{"formula": "gaseous SiH2Br2", "case": "name: dibromosilane", "xc": "G0W0@ωB97X-D3(BJ)//ωB97X-D3(BJ)", "remark": "not checked against measurements", "ionization energy of occupied level 7, counted from the highest, degenerate levels grouped [eV]": 24.3, "ionization energy of occupied level 8, counted from the highest, degenerate levels grouped [eV]": 25.0}
{"formula": "non-crystalline Ga-Zn oxide of metal composition Ga:Zn = 2:1", "case": "O atom (bonded to 2 Ga and 1 Zn; 3.33 Å from the defect) at interstitial H (charge -1; as H on metal; nearest metals Ga at 1.6 Å, Ga at 2.5 Å, Zn at 2.6 Å, Ga at 2.9 Å and Ga at 3.1 Å)", "xc": "r2SCAN meta-GGA", "remark": "such values missed their lab check; a learned potential made the glass; usually not the lowest form at this charge", "¹⁷O C_Q [MHz]": 5.86, "quadrupolar asymmetry": 0.55}
{"formula": "O adsorbed at 3.1 per nm² on Ge(100)-(2×1) with one Cl terminating each dimer atom", "case": "reaction H2O(g) → O(surface) + H2(g), 1.28 nm² cell", "xc": "rev-vdW-DF2//r²SCAN+rVV10", "remark": "r2SCAN+rVV10 missed its lab check on metals; a rebuilt layer, which a real surface needn't reach", "average reaction energy from zero to this coverage [eV]": 0.14}
{"formula": "m-ZrO2", "case": "substitutional Ti on the Zr site next to an O interstitial, charge +1, spin 1/2, about C1 symmetry, nucleus: Ti with 7 O at 1.87 to 2.35 Å, part of the defect, 2.98 Å from the atom with the most spin", "xc": "PBEsol on HSE06 geometries", "spin-up minus spin-down electron count in the atom's Voronoi cell [electrons]": -0.005}
{"formula": "CH3C(O)CC(CH3)O* → CH3CCC(CH3)O* + O* on Co/Si-terminated CoSi2(110)", "xc": "harmonic transition-state theory on RPBE//rev-vdW-DF2", "remark": "the surface itself rearranges", "200 °C forward rate constant, log10(k/s⁻¹)": 8.6, "300 °C forward rate constant, log10(k/s⁻¹)": 9.4, "400 °C forward rate constant, log10(k/s⁻¹)": 10.0}
{"formula": "SiO2 on (1-100) 4H-SiC", "case": "Si atom (bonded to 4 O at 1.60 to 1.64 Å; 4.8 Å from the defect's centre; 4.0 Å into the amorphous SiO2 from the other interface) at interstitial C (charge 0; 5.7 Å into the amorphous SiO2 from the interface) in a stack", "xc": "HSE06 ΔSCF", "remark": "atoms' shifts narrowly missed their lab check; one small model of the interface; the frozen core made Si's shifts 12% too large in test molecules; includes this model's interface dipole", "Si 2p core-level shift relative to the mean binding energy inside defect-free 4H-SiC [eV]": 2.57}
{"formula": "bare Cu(111)", "case": "Cl atom (in AlCl2; bonded to Al) of the adsorbed product of the step AlCl3 → AlCl2* + Cl*, coverage 1.14 per nm²", "xc": "r²SCAN ΔSCF on r²SCAN+rVV10 geometries", "remark": "not checked against measurements; the product may have lower forms", "Cl 2p3/2 BE shift (after adding the work function of the surface without adsorbates, reference: Cl attached to Al in AlCl3 vapor) [eV]": -2.96, "Cl 2p3/2 BE shift, initial-state part (adsorbate-free surface WF added, reference: Cl bonded to Al in gas-phase AlCl3) [eV]": -0.75, "electronic relaxation part of the work-function-corrected chlorine 2p3/2 XPS shift vs. Cl attached to Al in AlCl3 vapour (Φ of the adsorbate-free surface added) [eV]": -2.21}
{"formula": "Si–Sn bond cleavage in SiH2(OH)-SnH3 (a cluster model of SiGeSn) by HF2⁻ in aqueous solution", "case": "3 further explicit waters, etchant at 1 mol/L, associative path", "xc": "LC-ωPBE-D3(BJ)/SMD//B3LYP-D4", "remark": "this method missed its lab check; in ωB97M-V/SMD it lies below a neighboring minimum, so is no barrier from that side", "G(TS2) − G(separated reactants) for the Si–Sn bond-breaking step at 25 °C [kJ/mol]": 44.2, "relative Gibbs energy of TS4 (hydrogen transfer, 25 °C, separated reactants taken as zero) [kJ/mol]": 13.8}
{"formula": "(2×2) N-adatom reconstruction of GaN(0001) (otherwise H-covered)", "case": "reaction OH* + H* → H2O(g) (recombinative desorption) at an adatom and the nearest rest atom (N-H and Ga-OH), 1.05 nm² cell", "xc": "r²SCAN+rVV10", "remark": "not checked against measurements; other bonds change too", "energy change of reaction, final state = separated products [eV]": 3.61, "reaction energy with products still adsorbed [eV]": 0.00, "desorption energy of the gaseous product [eV]": 3.61}
{"formula": "S on O's site near the interface of amorphous HfO2 on monolayer WS2", "case": "3.0 Å into the amorphous HfO2 from interface 1, at a site bonded to 3 Hf, Fermi level at the VBM of monolayer WS2, against orthorhombic S8 and O2 molecules", "xc": "r²SCAN+rVV10", "remark": "one site in one model; includes a wider rearrangement of the stack; not converged with the cell's size; not checked against measurements", "E^f (q = +4) [eV]": 1.78, "E^f (q = +3) [eV]": 3.17, "E^f (q = +2) [eV]": 3.11}
{"formula": "reaction Ir(EtCp)(chd)* + O* → Ir(cyclo[C(CH2CH2)CHCHCHCH])(chd)* + OH* on Ir(100)", "case": "chd: 1,3-cyclohexadiene", "xc": "r²SCAN+rVV10//rev-vdW-DF2", "remark": "this method puts whole depositions too far uphill; an adsorbed state has a lower form, perhaps behind a barrier; an adsorbate's ring lies on the surface, and has nearly left its metal", "ΔE_rxn (species adsorbed separately) [eV]": -4.70}
{"formula": "substitutional Na on the Ru site in amorphous Ru80P20", "case": "mean over sites", "xc": "r2SCAN meta-GGA", "remark": "not checked against measurements; a learned potential made the glass; only 1 site gave a value; sites were chosen for an easy hop of the host's atom", "jump barrier into an adjacent ruthenium vacancy [eV]": 0.26}